{"compound": "amorphous In-Ga-Zn oxide (In:Ga:Zn = 1:3:6)", "system": "metal atom (of those within 4 Å) whose 1s level changes most at interstitial H (charge +1)", "method": "HSE06 on r²SCAN geometries", "remark": "such values missed their lab check; a learned potential made the glass; some sites aren't minima in HSE06; some sites include a lasting rearrangement of the glass", "magnitude of the ⁶⁷Zn quadrupole coupling constant C_Q, averaged over 22 sites where the metal is Zn [MHz]": 30.6, "minimum magnitude of the ⁶⁷Zn quadrupolar coupling constant C_Q over 22 sites where that atom is Zn [MHz]": 2.8, "maximum magnitude of the ⁶⁷Zn quadrupolar coupling constant C_Q over 22 sites where that atom is Zn [MHz]": 55.6, "1σ width of the distribution of zinc-67 quadrupolar coupling (C_Q) magnitudes over 22 Zn sites [MHz]": 14.4, "size of the quadrupole coupling C_Q of ⁶⁷Zn, mean over the 4 sites where it's bonded to 3 O [MHz]": 54.5, "size of the quadrupole coupling C_Q of ⁶⁷Zn, mean over the 15 sites where it's bonded to 4 O [MHz]": 27.2}
{"compound": "amorphous In-Zn oxide (In:Zn = 1:3)", "system": "nearest metal to an H on metal at an O vacancy holding one H (charge -1; with two electrons trapped on metals)", "method": "LAK on r²SCAN geometries", "remark": "such values missed their lab check; a learned potential made the glass; most sites may ionize in a larger cell; some sites aren't minima in HSE06; some sites include a lasting rearrangement of the glass; most sites are probably less stable than at charge +1", "magnitude of the ⁶⁷Zn quadrupole coupling constant C_Q, averaged over 23 sites where the metal is Zn [MHz]": 21.1, "minimum magnitude of the ⁶⁷Zn quadrupolar coupling constant C_Q over 23 sites where that atom is Zn [MHz]": 11.6, "maximum magnitude of the ⁶⁷Zn quadrupolar coupling constant C_Q over 23 sites where that atom is Zn [MHz]": 34.7, "1σ width of the distribution of zinc-67 quadrupolar coupling (C_Q) magnitudes over 23 Zn sites [MHz]": 6.0}
{"compound": "amorphous indium-zinc oxide (1:1 In:Zn)", "system": "metal with a share of the trapped electrons at an O vacancy holding one H (charge -1; with two electrons trapped on metals)", "method": "HSE06 on r²SCAN geometries", "remark": "such values missed their lab check; a learned potential made the glass; most sites may ionize in a larger cell; most sites are probably less stable than at charge +1", "magnitude of the ⁶⁷Zn quadrupole coupling constant C_Q, averaged over 7 sites where the metal is Zn [MHz]": 21.1, "minimum magnitude of the ⁶⁷Zn quadrupolar coupling constant C_Q over 7 sites where that atom is Zn [MHz]": 9.5, "maximum magnitude of the ⁶⁷Zn quadrupolar coupling constant C_Q over 7 sites where that atom is Zn [MHz]": 43.2, "1σ width of the distribution of zinc-67 quadrupolar coupling (C_Q) magnitudes over 7 Zn sites [MHz]": 10.9}
{"compound": "amorphous In-Zn oxide (In:Zn = 1:5)", "system": "nearest metal to an H on metal at an O vacancy holding two H (charge +2)", "method": "LAK on r²SCAN geometries", "remark": "such values missed their lab check; a learned potential made the glass; some sites include a lasting rearrangement of the glass", "magnitude of the ⁶⁷Zn quadrupole coupling constant C_Q, averaged over 5 sites where the metal is Zn [MHz]": 13.7, "minimum magnitude of the ⁶⁷Zn quadrupolar coupling constant C_Q over 5 sites where that atom is Zn [MHz]": 6.6, "maximum magnitude of the ⁶⁷Zn quadrupolar coupling constant C_Q over 5 sites where that atom is Zn [MHz]": 22.8, "1σ width of the distribution of zinc-67 quadrupolar coupling (C_Q) magnitudes over 5 Zn sites [MHz]": 6.0}
{"compound": "non-crystalline In–Ga–Zn oxide with [In]:[Ga]:[Zn] = 1:1:2", "system": "metal with a share of the trapped electrons at interstitial H (charge -1; with two electrons trapped on metals)", "method": "HSE06 on r²SCAN geometries", "remark": "such values missed their lab check; a learned potential made the glass; some sites may ionize in a larger cell; most sites include a lasting rearrangement of the glass; most sites are probably less stable than at charge +1", "magnitude of the ⁶⁷Zn quadrupole coupling constant C_Q, averaged over 11 sites where the metal is Zn [MHz]": 22.6, "minimum magnitude of the ⁶⁷Zn quadrupolar coupling constant C_Q over 11 sites where that atom is Zn [MHz]": 12.4, "maximum magnitude of the ⁶⁷Zn quadrupolar coupling constant C_Q over 11 sites where that atom is Zn [MHz]": 31.3, "1σ width of the distribution of zinc-67 quadrupolar coupling (C_Q) magnitudes over 11 Zn sites [MHz]": 6.4}
{"compound": "non-crystalline In–Ga–Zn oxide with [In]:[Ga]:[Zn] = 2:1:3", "system": "nearest metal to an H on metal at interstitial H (charge -1)", "method": "r²SCAN", "remark": "such values missed their lab check; a learned potential made the glass; some sites aren't minima in HSE06; some sites include a lasting rearrangement of the glass; most sites probably have a lower form", "magnitude of the ⁶⁷Zn quadrupole coupling constant C_Q, averaged over 17 sites where the metal is Zn [MHz]": 19.1, "minimum magnitude of the ⁶⁷Zn quadrupolar coupling constant C_Q over 17 sites where that atom is Zn [MHz]": 8.3, "maximum magnitude of the ⁶⁷Zn quadrupolar coupling constant C_Q over 17 sites where that atom is Zn [MHz]": 37.9, "1σ width of the distribution of zinc-67 quadrupolar coupling (C_Q) magnitudes over 17 Zn sites [MHz]": 6.9}
{"compound": "non-crystalline In–Ga–Zn oxide with [In]:[Ga]:[Zn] = 2:1:2", "system": "metal with a share of the trapped electrons at an O vacancy (charge 0)", "method": "HSE06 on r²SCAN geometries", "remark": "such values missed their lab check; a learned potential made the glass; some sites may ionize in a larger cell; some sites include a lasting rearrangement of the glass", "magnitude of the ⁶⁷Zn quadrupole coupling constant C_Q, averaged over 12 sites where the metal is Zn [MHz]": 26.5, "minimum magnitude of the ⁶⁷Zn quadrupolar coupling constant C_Q over 12 sites where that atom is Zn [MHz]": 11.6, "maximum magnitude of the ⁶⁷Zn quadrupolar coupling constant C_Q over 12 sites where that atom is Zn [MHz]": 49.7, "1σ width of the distribution of zinc-67 quadrupolar coupling (C_Q) magnitudes over 12 Zn sites [MHz]": 12.0, "gallium-71 quadrupolar coupling magnitude C_Q averaged across 16 sites where the atom is gallium [MHz]": 19.6, "lowest gallium-71 quadrupolar coupling magnitude C_Q across 16 sites where the atom is gallium [MHz]": 10.8}
{"compound": "a-InGaZnO₄ (cooling rate 3 K/ps)", "system": "metal atom (of those within 4 Å) whose 1s level changes most at interstitial H (charge +1)", "method": "r²SCAN", "remark": "such values missed their lab check; a learned potential made the glass; most sites include a lasting rearrangement of the glass", "magnitude of the ⁶⁷Zn quadrupole coupling constant C_Q, averaged over 7 sites where the metal is Zn [MHz]": 25.4, "minimum magnitude of the ⁶⁷Zn quadrupolar coupling constant C_Q over 7 sites where that atom is Zn [MHz]": 16.9, "maximum magnitude of the ⁶⁷Zn quadrupolar coupling constant C_Q over 7 sites where that atom is Zn [MHz]": 43.7, "1σ width of the distribution of zinc-67 quadrupolar coupling (C_Q) magnitudes over 7 Zn sites [MHz]": 8.9}
{"compound": "non-crystalline In–Ga–Zn oxide with [In]:[Ga]:[Zn] = 1:3:2", "system": "nearest metal to an H on metal at interstitial H (charge -1)", "method": "LAK on r²SCAN geometries", "remark": "such values missed their lab check; a learned potential made the glass; some sites aren't minima in HSE06; some sites include a lasting rearrangement of the glass; most sites probably have a lower form", "magnitude of the ⁶⁷Zn quadrupole coupling constant C_Q, averaged over 14 sites where the metal is Zn [MHz]": 22.7, "minimum magnitude of the ⁶⁷Zn quadrupolar coupling constant C_Q over 14 sites where that atom is Zn [MHz]": 6.3, "maximum magnitude of the ⁶⁷Zn quadrupolar coupling constant C_Q over 14 sites where that atom is Zn [MHz]": 36.7, "1σ width of the distribution of zinc-67 quadrupolar coupling (C_Q) magnitudes over 14 Zn sites [MHz]": 8.9, "⟨abs(C_Q)⟩ of ⁶⁷Zn over 11 sites bonded to 3 O and 1 H [MHz]": 23.1, "⟨abs(C_Q)⟩ of ⁶⁷Zn over 3 sites bonded to 4 O and 1 H [MHz]": 21.1}